DFT results

Within r²SCAN, Ba5Ge2Bi (I4/mcm) is found to have a hull distance of 5 meV per atom, a cohesive energy of 3.36 eV atom⁻¹, a ρ_calc of 5.37 g/cc and a ΔH_f (incl. SOC) of -0.825 eV atom⁻¹. Y3AlO6 (Cmc21) was studied in r²SCAN, where its electron effective mass including polaronic renormalisation equals 1.6 m_e.